DFT results

We ran r²SCAN on an O atom (bonded to 1 In and 2 Zn; 3.43 Å from the defect) at interstitial H (charge +1; as a hydroxyl; nearest metals In at 2.5 Å, Ga at 2.5 Å, Zn at 2.5 Å, In at 2.5 Å and In at 3.0 Å) in amorphous InGaZnO4 (remark: such values missed their lab check; a learned potential made the glass) and found that its quadrupole coupling C_Q of ¹⁷O is 4.78 MHz and its field-gradient asymmetry η is 0.33.